DFT results

Compound, Symmetry, Case, Method, Remark, Result
monoclinic HfO2, P21/c, "H_i–W_Hf, net spin 0 μB at charge +3 and 1 μB at charge +2", HISS, the pair isn't bound at some charges; such values missed their lab check, vertical emission energy if radiative (electron capture at charge +3) 2.61 eV; vertical photoionization energy (electron release from charge +2) 4.61 eV
corundum (Al2O3), -, "Li_Al defect, net spin 2 μB at charge +2 and 1 μB at charge +1", HISS, such values missed their lab check, vertical emission energy if radiative (electron capture at charge +2) 6.96 eV; vertical photoionization energy (hole release from charge +2) 2.49 eV